DFT results

Calculations on magnesium tungstate in P2/c, No. 13 with r2SCAN yield a stiffness matrix element C44 of 41.8 GPa, a stiffness matrix element C55 of 42.4 GPa, a stiffness matrix element C66 of 62.7 GPa, a stiffness matrix element C15 of 1.1 GPa, a stiffness matrix element C25 of 0.8 GPa and a stiffness matrix element C35 of 17.5 GPa.
Calculations on FeCuYBaO5 in P4mm, No. 99 with r2SCAN+U yield a stiffness matrix element C11 of 272 GPa, a stiffness matrix element C12 of 162 GPa, a stiffness matrix element C13 of 71.0 GPa, a stiffness matrix element C33 of 115 GPa, a stiffness matrix element C44 of 53.7 GPa and a stiffness matrix element C66 of 127 GPa.